DFT results

With DFT-HSE06, we obtain for CoGe2 (space group C2/m) a DOS near EF (about ±0.2 eV) of 0.342 states/eV per atom.
With DFT-r2SCAN, we obtain for Ba5Au2O8 (space group I4/mmm) an average electron effective mass of 0.57 m₀.
With r2SCAN+SOC, we obtain for Sc2ZrGa (space group P4/mmm) a formation energy from the elements of -0.36 eV per atom.
Calculations on Ti3SnO8 (space group C222) with DFT-r2SCAN yield a Γ-point frequency of the computational cell's topmost phonon branch of 816.3 cm⁻¹ and an alloy formation enthalpy from the I41/amd parent compounds TiO2 and SnO2 of 20.63 meV/atom.
Calculations on Cu3Ga2 (space group C2/m) with DFT-r2SCAN yield an incompressibility of 127 GPa.
With SOGGA, we obtain for Cu3BiS4 (space group P-43m) a V/N of 19.5 Å^3/atom.
Calculations on ScAlCO (space group P63mc) (uniaxially strained by -1.6% along [1-100]) with WC yield a calculated lowest direct bandgap of 2.224 eV.
With optB86b-vdW, we obtain for SrPdAg4 (space group F-43m) a DOS near EF (about ±0.2 eV) of 0.238 states/eV per atom.
Calculations on Rh3Cu2In (space group P4/mmm) with HSE12s yield a magnetic moment per atom of 0.19 μB/atom.
With DFT-HSE06, we obtain for In3AsS2 (space group C2/m) a calculated VBM–CBM gap of 0.00 eV.
Calculations on Mn2Ge (space group P63/mmc) with DFT-r2SCAN yield a calculated VBM–CBM gap of 0.00 eV.
With DFT-HSE06, we obtain for LaInTe2 (space group R3m) (uniaxially strained by -1% along [11-20]) a calculated lowest direct bandgap of 1.960 eV.
Calculations on PtCu (space group P4mm) with DFT-HSE06 yield a calculated VBM–CBM gap of 0.00 eV.
With WC, we obtain for CaRhN (space group P4/mmm) a DOS near EF (about ±0.2 eV) of 0.453 states/eV per atom and an average Fermi velocity of 6.362 10⁵ m/s.
Calculations on GaAl3P2Bi2 (space group R3m) (under biaxial strain of +1.5% in the (0001) plane) with DFT (LDA) yield a V/N of 25.6 Å^3/atom.
Calculations on wolframite-type ScTaO4 (space group P2/c) (-3% uniaxial strain along [010]) with PET-OMat-S (machine-learned potential) yield a V/N of 11.8 Å^3/atom.